First-principles data

Tl2ZnSiTe4 (I-42m), temperature: 600, bands: hse06, carriers: holes, doping: 19; strained cells' stresses (r²SCAN); input longitudinal modulus for the AMSET calculation: 43 GPa
tetragonal CaCu2O4 (I41/a, tetragonal); Meep, on r²SCAN+U with the gap of HSE06; polarization extinction ratio (PER) of the wire grid at 365 nm: 19.9 dB; 365 nm transmittance as a wire-grid polarizer: 71 %
Ba3Nb4O12 (Im-3m); r²SCAN; electron–phonon coupling constant times mean square phonon energy (r2SCAN, including any spin–orbit correction): 493 meV²; r2SCAN logarithmically averaged phonon energy ħω_log, with the spin-orbit coupling correction if any: 39.1 meV
rhombohedral SrSnSe2 (R-3m, rhombohedral); r²SCAN+rVV10; volume: 29.1 A^3/atom
cubic zinc(II) selenide; HSE (remark: or more); HSE06 minimum direct CB1–CB2 splitting near the CBM: 3 eV
LaIr3B2 (P6/mmm); r²SCAN; net magnetic moment μ: 0.00 μB per atom
(311)-oriented orthorhombic Ta2NbRu3 surface (Pmma, orthorhombic); r²SCAN; vacuum work function: 4.49 eV
triclinic Nd(NO3)(OH)2 (P-1, triclinic); HSE (remark: 4f levels left out); computed Eg^dir: 5.55 eV